According to r2SCAN+rVV10, NaZn3InTe5 (P213) has a Wulff-averaged surface energy of 0.34 J/m2, a flatness of the equilibrium crystal shape of 1, an elongation of the equilibrium crystal shape of 1, a particle sphericity from the Wulff construction of 0.90 and a formation energy at a particle size of 5 nm of -0.495 eV/atom.
According to r2SCAN+rVV10, ullmannite-type IrSbS has a Wulff-averaged surface energy of 1.65 J/m2, a relative area of the most exposed facet family in the Wulff construction of 49 %, a flatness of the equilibrium crystal shape of 1, an elongation of the equilibrium crystal shape of 1 and a formation energy at a particle size of 5 nm of -0.351 eV/atom.
According to DFT-r2SCAN, BaCd2WN4 (I-42m) (face: (0 0 1)) has a Wulff-averaged surface energy of 0.96 J/m2, a relative area of the most exposed facet family in the Wulff construction of 88 %, a flatness of the equilibrium crystal shape of 1.11, an elongation of the equilibrium crystal shape of 1, a particle sphericity from the Wulff construction of 0.89 and a formation energy at a particle size of 5 nm of -0.331 eV/atom.
According to DFT-r2SCAN, V7Te (Im-3m) (remark: with most of the surface rearranged) has a Wulff-averaged surface energy of 1.28 J/m2, a relative area of the most exposed facet family in the Wulff construction of 100 %, a flatness of the equilibrium crystal shape of 1, an elongation of the equilibrium crystal shape of 1, a particle sphericity from the Wulff construction of 0.90 and a formation energy at a particle size of 5 nm of 0.130 eV/atom.
At the DFT-r2SCAN level, Zr7N9 (Immm) shows a Wulff-averaged surface energy of 1.31 J/m2, a relative area of the most exposed facet family in the Wulff construction of 54 %, a flatness of the equilibrium crystal shape of 1.11, an elongation of the equilibrium crystal shape of 1, a particle sphericity from the Wulff construction of 0.88 and a formation energy at a particle size of 5 nm of -1.587 eV/atom.
At the DFT-r2SCAN level, Ba3ZnO4 (I-43d) shows a Wulff-averaged surface energy of 0.37 J/m2, a flatness of the equilibrium crystal shape of 1, an elongation of the equilibrium crystal shape of 1 and a formation energy at a particle size of 5 nm of -2.343 eV/atom.
According to DFT-r2SCAN, ordered Ta2W9As0.5P0.5 (P4mm) has a Wulff-averaged surface energy of 1.23 J/m2, a relative area of the most exposed facet family in the Wulff construction of 73 %, a flatness of the equilibrium crystal shape of 5.32, an elongation of the equilibrium crystal shape of 1, a particle sphericity from the Wulff construction of 0.59 and a formation energy at a particle size of 5 nm of 0.175 eV/atom.
According to DFT-r2SCAN, MgHf3N4 (Pm-3m) (face: (6 1 0)) has a Wulff-averaged surface energy of 1.61 J/m2, a relative area of the most exposed facet family in the Wulff construction of 100 %, a flatness of the equilibrium crystal shape of 1, an elongation of the equilibrium crystal shape of 1, a particle sphericity from the Wulff construction of 0.81 and a formation energy at a particle size of 5 nm of -1.657 eV/atom.
According to r2SCAN+rVV10, orthorhombic tin selenide (Pnma) has a Wulff-averaged surface energy of 0.35 J/m2, a relative area of the most exposed facet family in the Wulff construction of 33 %, a flatness of the equilibrium crystal shape of 1.17, an elongation of the equilibrium crystal shape of 1.3, a particle sphericity from the Wulff construction of 0.89 and a formation energy at a particle size of 5 nm of -0.398 eV/atom.
According to r2SCAN+rVV10, Ba2W3S8 (P321) has a Wulff-averaged surface energy of 0.38 J/m2, a relative area of the most exposed facet family in the Wulff construction of 68 %, a flatness of the equilibrium crystal shape of 4.78, an elongation of the equilibrium crystal shape of 1 and a formation energy at a particle size of 5 nm of -1.161 eV/atom.
According to r2SCAN+rVV10, Lu2Y5N6F2 (R-3m) has a Wulff-averaged surface energy of 0.68 J/m2, a relative area of the most exposed facet family in the Wulff construction of 68 %, a flatness of the equilibrium crystal shape of 4.52, an elongation of the equilibrium crystal shape of 1, a particle sphericity from the Wulff construction of 0.61 and a formation energy at a particle size of 5 nm of -2.336 eV/atom.
At the r2SCAN+rVV10 level, CuNbMo2Se6 (P63/mcm) shows a Wulff-averaged surface energy of 0.75 J/m2, a relative area of the most exposed facet family in the Wulff construction of 51 %, a flatness of the equilibrium crystal shape of 2.71, an elongation of the equilibrium crystal shape of 1, a particle sphericity from the Wulff construction of 0.80 and a formation energy at a particle size of 5 nm of -0.580 eV/atom.
According to DFT-r2SCAN, Y13N15 (P4/mmm) has a Wulff-averaged surface energy of 0.34 J/m2, a relative area of the most exposed facet family in the Wulff construction of 78 %, a flatness of the equilibrium crystal shape of 7.01, an elongation of the equilibrium crystal shape of 1, a particle sphericity from the Wulff construction of 0.51 and a formation energy at a particle size of 5 nm of -1.698 eV/atom.
At the r2SCAN+rVV10 level, KTa6Ni30Cu6Te6 (Cmmm) shows a Wulff-averaged surface energy of 0.55 J/m2, a relative area of the most exposed facet family in the Wulff construction of 80 %, a flatness of the equilibrium crystal shape of 7.21, an elongation of the equilibrium crystal shape of 1, a particle sphericity from the Wulff construction of 0.51 and a formation energy at a particle size of 5 nm of -0.126 eV/atom.
According to DFT-r2SCAN, CaHf2Ti2N5 (C2/m) has a Wulff-averaged surface energy of 1.07 J/m2, a relative area of the most exposed facet family in the Wulff construction of 56 %, a flatness of the equilibrium crystal shape of 1.54, an elongation of the equilibrium crystal shape of 1.01, a particle sphericity from the Wulff construction of 0.79 and a formation energy at a particle size of 5 nm of -1.674 eV/atom.
At the DFT-r2SCAN level, niobium pentoxide (Nb2O5) (Pmmn) shows a Wulff-averaged surface energy of 0.76 J/m2, a relative area of the most exposed facet family in the Wulff construction of 27 %, a flatness of the equilibrium crystal shape of 1.05, an elongation of the equilibrium crystal shape of 1.18, a particle sphericity from the Wulff construction of 0.91 and a formation energy at a particle size of 5 nm of -2.792 eV/atom.
According to DFT-r2SCAN, CsW9N12 (P-62m) has a Wulff-averaged surface energy of 0.76 J/m2, a relative area of the most exposed facet family in the Wulff construction of 65 %, a flatness of the equilibrium crystal shape of 4.12, an elongation of the equilibrium crystal shape of 1, a particle sphericity from the Wulff construction of 0.68 and a formation energy at a particle size of 5 nm of -0.303 eV/atom.
At the DFT-r2SCAN level, Y12Hf15N28 (R-3m) shows a Wulff-averaged surface energy of 1.02 J/m2, a relative area of the most exposed facet family in the Wulff construction of 69 %, a flatness of the equilibrium crystal shape of 4.12, an elongation of the equilibrium crystal shape of 1, a particle sphericity from the Wulff construction of 0.64 and a formation energy at a particle size of 5 nm of -1.798 eV/atom.
At the DFT-r2SCAN level, Pt2Ag2B (P4/mbm) (face: (0 0 1)) shows a Wulff-averaged surface energy of 1.45 J/m2, a relative area of the most exposed facet family in the Wulff construction of 35 %, a flatness of the equilibrium crystal shape of 1.45, an elongation of the equilibrium crystal shape of 1, a particle sphericity from the Wulff construction of 0.94 and a formation energy at a particle size of 5 nm of -0.013 eV/atom.
According to DFT-r2SCAN, Nb5C6 (Cmmm) (remark: with most of the surface rearranged) has a Wulff-averaged surface energy of 0.85 J/m2, a relative area of the most exposed facet family in the Wulff construction of 59 %, a flatness of the equilibrium crystal shape of 1.62, an elongation of the equilibrium crystal shape of 1.52, a particle sphericity from the Wulff construction of 0.81 and a formation energy at a particle size of 5 nm of -0.108 eV/atom.
At the DFT-r2SCAN level, calcium iridate (CaIrO3) (R-3) shows a Wulff-averaged surface energy of 1.08 J/m2, a relative area of the most exposed facet family in the Wulff construction of 36 %, an elongation of the equilibrium crystal shape of 1 and a formation energy at a particle size of 5 nm of -1.676 eV/atom.
According to DFT-r2SCAN, Ta12Ge2C11 (P-3m1) has a Wulff-averaged surface energy of 1.10 J/m2, a relative area of the most exposed facet family in the Wulff construction of 50 %, a flatness of the equilibrium crystal shape of 2.78, an elongation of the equilibrium crystal shape of 1, a particle sphericity from the Wulff construction of 0.71 and a formation energy at a particle size of 5 nm of -0.470 eV/atom.
According to DFT-r2SCAN, FePd8 (Immm) has a Wulff-averaged surface energy of 1.55 J/m2, a flatness of the equilibrium crystal shape of 1.01, an elongation of the equilibrium crystal shape of 1.11, a particle sphericity from the Wulff construction of 0.92 and a formation energy at a particle size of 5 nm of 0.099 eV/atom.
According to DFT-r2SCAN, ScZr2TlB5 (P-3m1) has a Wulff-averaged surface energy of 0.81 J/m2, a relative area of the most exposed facet family in the Wulff construction of 76 % and an elongation of the equilibrium crystal shape of 1.